atomic nitrogen adsorbed on the scandium-terminated (010) surface of ScSi, axes c < a < b, the most weakly bound atom of an adsorbed layer of 10.3 N atoms/nm² (6 per cell), with the others left on the surface, most stable site by rev-vdW-DF2 => N height above the topmost atoms of the clean surface 0.73 angstrom, shortest N–Si distance 1.78 angstrom, shortest N–Sc distance 2.26 angstrom, distance between N and its nearest N neighbour in the adsorbed layer 2.80 angstrom, Bader net atomic charge Q(N) -2.08 e
N absorbed interstitially just under the (111) surface of Pt, the most weakly bound atom of an adsorbed layer of 10.6 N atoms/nm² (5 per cell), with the others left on the surface, most stable site up to 2.15 Å deep by rev-vdW-DF2 => N height above the topmost atoms of the clean surface -1.47 angstrom, shortest N–Pt distance 1.93 angstrom, distance between N and its nearest N neighbour in the adsorbed layer 3.35 angstrom, Bader net atomic charge Q(N) -0.63 e
N/Cu(100), the most weakly bound atom of an adsorbed layer of 10.2 N atoms/nm² (6 per cell), with the others left on the surface, most stable site by rev-vdW-DF2 (remark: metastable, as a structure with two adatoms bonded lies lower) => N height above the topmost atoms of the clean surface 0.21 angstrom, shortest N–Cu distance 1.80 angstrom, distance between N and its nearest N neighbour in the adsorbed layer 2.58 angstrom, Bader net atomic charge Q(N) -1.06 e